LaGaTe2 in P2_1/m was studied in r2SCAN+rVV10, where its RMS atomic displacement (La, a axis, 298 K) equals 0.092 Å, its √⟨u_b²⟩ of La at 298 K equals 0.089 Å, its u_rms,∥c(La, 298 K) equals 0.094 Å, its RMS atomic displacement (Ga, a axis, 298 K) equals 0.114 Å, its √⟨u_b²⟩ of Ga at 298 K equals 0.129 Å and its u_rms,∥c(Ga, 298 K) equals 0.216 Å. Within r²SCAN, LiLa4AuO8 in Cmmm is found to have an RMS atomic displacement (Au, a axis, 298 K) of 0.063 Å, a √⟨u_b²⟩ of Au at 298 K of 0.071 Å, a u_rms,∥c(Au, 298 K) of 0.063 Å, an RMS atomic displacement (O, a axis, 298 K) of 0.085 Å, a √⟨u_b²⟩ of O at 298 K of 0.097 Å and a u_rms,∥c(O, 298 K) of 0.085 Å. Within r2SCAN+rVV10, BaCuInSe3 in Cmcm is found to have an RMS atomic displacement (Ba, a axis, 298 K) of 0.096 Å, a √⟨u_b²⟩ of Ba at 298 K of 0.113 Å, a u_rms,∥c(Ba, 298 K) of 0.135 Å, an RMS atomic displacement (Cu, a axis, 298 K) of 0.127 Å, a √⟨u_b²⟩ of Cu at 298 K of 0.135 Å and a u_rms,∥c(Cu, 298 K) of 0.129 Å. Within r²SCAN, Zr2RuPdSb2 in I-42d is found to have a u_rms,∥c(Zr, 298 K) of 0.065 Å, an rms thermal displacement of Zr atoms normal to the c axis at 298 K of 0.065 Å, a u_rms,∥c(Ru, 298 K) of 0.063 Å, an rms thermal displacement of Ru atoms normal to the c axis at 298 K of 0.064 Å, a u_rms,∥c(Pd, 298 K) of 0.070 Å and an rms thermal displacement of Pd atoms normal to the c axis at 298 K of 0.069 Å. Within r²SCAN, calcium magnesium silicide in Pnma is found to have an RMS atomic displacement (Si, a axis, 298 K) of 0.089 Å, a √⟨u_b²⟩ of Si at 298 K of 0.083 Å and a u_rms,∥c(Si, 298 K) of 0.091 Å. Within r2SCAN+rVV10, uranyl metaborate in C2/c is found to have an RMS atomic displacement (U, a axis, 298 K) of 0.065 Å, a √⟨u_b²⟩ of U at 298 K of 0.064 Å, a u_rms,∥c(U, 298 K) of 0.092 Å, an RMS atomic displacement (B, a axis, 298 K) of 0.066 Å, a √⟨u_b²⟩ of B at 298 K of 0.067 Å and a u_rms,∥c(B, 298 K) of 0.122 Å. Within r²SCAN, calcium oxide in P6_3/mmc is found to have a u_rms,∥c(Ca, 298 K) of 0.071 Å, an rms thermal displacement of Ca atoms normal to the c axis at 298 K of 0.084 Å, a u_rms,∥c(O, 298 K) of 0.078 Å and an rms thermal displacement of O atoms normal to the c axis at 298 K of 0.092 Å. CsFe(SO4)2 in P-3 was studied in r2SCAN+U, where its u_rms,∥c(Cs, 298 K) equals 0.172 Å, its rms thermal displacement of Cs atoms normal to the c axis at 298 K equals 0.133 Å, its u_rms,∥c(Fe, 298 K) equals 0.104 Å, its rms thermal displacement of Fe atoms normal to the c axis at 298 K equals 0.082 Å, its u_rms,∥c(S, 298 K) equals 0.097 Å and its rms thermal displacement of S atoms normal to the c axis at 298 K equals 0.083 Å. ZrSeS2 in P2_1/m was studied in r2SCAN+rVV10, where its RMS atomic displacement (S, a axis, 298 K) equals 0.105 Å, its √⟨u_b²⟩ of S at 298 K equals 0.100 Å and its u_rms,∥c(S, 298 K) equals 0.110 Å. La3NiPd2Sn3 in P-62m was studied in r²SCAN, where its u_rms,∥c(La, 298 K) equals 0.083 Å, its rms thermal displacement of La atoms normal to the c axis at 298 K equals 0.086 Å, its u_rms,∥c(Ni, 298 K) equals 0.084 Å, its rms thermal displacement of Ni atoms normal to the c axis at 298 K equals 0.107 Å, its u_rms,∥c(Pd, 298 K) equals 0.102 Å and its rms thermal displacement of Pd atoms normal to the c axis at 298 K equals 0.105 Å. Within r²SCAN, Ag2SiS3 in P21/c is found to have an RMS atomic displacement (Ag, a axis, 298 K) of 0.177 Å, a √⟨u_b²⟩ of Ag at 298 K of 0.170 Å, a u_rms,∥c(Ag, 298 K) of 0.228 Å, an RMS atomic displacement (Si, a axis, 298 K) of 0.111 Å, a √⟨u_b²⟩ of Si at 298 K of 0.109 Å and a u_rms,∥c(Si, 298 K) of 0.123 Å. Within r²SCAN, barium pyrovanadate in P-1 is found to have an RMS atomic displacement (O, a axis, 298 K) of 0.118 Å, a √⟨u_b²⟩ of O at 298 K of 0.128 Å and a u_rms,∥c(O, 298 K) of 0.126 Å.